Computed values

Calculations on an Ag adatom on bare ZrN(100) with r2SCAN+rVV10 (remark: the program warned about an electronic state) yield a distance to the nearest Zr atom (at the easiest hop's saddle) of 2.84 Å, a height above the clean surface's outermost atom (at the easiest hop's saddle) of 2.64 Å, a Bader charge (at the easiest hop's saddle) of -0.58 e and a magnitude of its Hirshfeld spin moment (at the easiest hop's saddle) of 0.00 μB.